Simulation summary

When Zr4TiBi (C2/c) is calculated with r2SCAN, the electric field gradient V_zz at Ti is 3.95 ×10²¹ V/m², the asymmetry parameter η of the Ti EFG tensor is 0.26, the magnitude of e²qQ/h at the Ti site is 23.6 MHz, the highest Ti NQR frequency is 5.02 MHz, the electric field gradient V_zz at Bi is -30.3 ×10²¹ V/m² and the asymmetry parameter η of the Bi EFG tensor is 0.25. We ran r2SCAN on FeB (Cmcm) and found that its electric field gradient V_zz at Fe is -2.26 ×10²¹ V/m², its asymmetry parameter η of the Fe EFG tensor is 0.12, its electric field gradient V_zz at B is -0.27 ×10²¹ V/m², its asymmetry parameter η of the B EFG tensor is 0.98, its magnitude of e²qQ/h at the B site is 0.267 MHz and its highest B NQR frequency is 0.153 MHz. When Ge3TeSe2 (P21/m) is calculated with r²SCAN+rVV10, the electric field gradient V_zz at Te is -6.82 ×10²¹ V/m² and the asymmetry parameter η of the Te EFG tensor is 0.58. When K2Mg3SiAs4 (C222) is calculated with r²SCAN+rVV10, the electric field gradient V_zz at As is 17.3 ×10²¹ V/m², the asymmetry parameter η of the As EFG tensor is 0.41, the magnitude of e²qQ/h at the As site is 130 MHz and the highest As NQR frequency is 67.0 MHz. When Mg3Ag4 (R-3) is calculated with r2SCAN, the electric field gradient V_zz at Mg is -0.11 ×10²¹ V/m², the asymmetry parameter η of the Mg EFG tensor is 0.77, the magnitude of e²qQ/h at the Mg site is 0.527 MHz and the highest Mg NQR frequency is 0.145 MHz. When Fr2CaCl4 (I4/mmm) is calculated with r²SCAN+rVV10, the electric field gradient V_zz at Fr is -3.94 ×10²¹ V/m², the asymmetry parameter η of the Fr EFG tensor is 0.00, the electric field gradient V_zz at Ca is -0.46 ×10²¹ V/m², the asymmetry parameter η of the Ca EFG tensor is 0.00, the magnitude of e²qQ/h at the Ca site is 0.454 MHz and the highest Ca NQR frequency is 0.097 MHz. We ran r²SCAN+rVV10 on BaGa2Te4 (P4/nbm) and found that its electric field gradient V_zz at Ba is 3.39 ×10²¹ V/m², its asymmetry parameter η of the Ba EFG tensor is 0.00, its magnitude of e²qQ/h at the Ba site is 19.3 MHz, its highest Ba NQR frequency is 9.67 MHz, its electric field gradient V_zz at Te is -37.0 ×10²¹ V/m² and its asymmetry parameter η of the Te EFG tensor is 0.39. When Sc2Co2Si (Immm) is calculated with r2SCAN, the electric field gradient V_zz at Sc is -2.94 ×10²¹ V/m², the asymmetry parameter η of the Sc EFG tensor is 0.71, the magnitude of e²qQ/h at the Sc site is 15.6 MHz, the highest Sc NQR frequency is 3.17 MHz, the electric field gradient V_zz at Co is 0.50 ×10²¹ V/m² and the asymmetry parameter η of the Co EFG tensor is 0.89. When B19 TiPd (Pmma) is calculated with r2SCAN, the electric field gradient V_zz at Ti is 1.42 ×10²¹ V/m², the asymmetry parameter η of the Ti EFG tensor is 0.86, the magnitude of e²qQ/h at the Ti site is 8.50 MHz and the highest Ti NQR frequency is 1.68 MHz. We ran r2SCAN on BaIrCuZn (R3m) and found that its electric field gradient V_zz at Ba is -15.7 ×10²¹ V/m², its asymmetry parameter η of the Ba EFG tensor is 0.00, its magnitude of e²qQ/h at the Ba site is 89.6 MHz, its highest Ba NQR frequency is 44.8 MHz, its electric field gradient V_zz at Cu is 7.15 ×10²¹ V/m² and its asymmetry parameter η of the Cu EFG tensor is 0.00. When Sr2CoZrO6 (Fm-3m) is calculated with r²SCAN+U, the electric field gradient V_zz at Sr is 0.42 ×10²¹ V/m², the asymmetry parameter η of the Sr EFG tensor is 0.00, the magnitude of e²qQ/h at the Sr site is 3.12 MHz, the highest Sr NQR frequency is 0.520 MHz, the electric field gradient V_zz at Co is 14.3 ×10²¹ V/m² and the asymmetry parameter η of the Co EFG tensor is 0.01. We ran r²SCAN+rVV10 on C4H4O2N2 (P21/c) and found that its electric field gradient V_zz at O is 25.4 ×10²¹ V/m², its asymmetry parameter η of the O EFG tensor is 0.54, its magnitude of e²qQ/h at the O site is 15.7 MHz, its highest O NQR frequency is 4.48 MHz, its electric field gradient V_zz at N is 3.45 ×10²¹ V/m² and its asymmetry parameter η of the N EFG tensor is 0.22.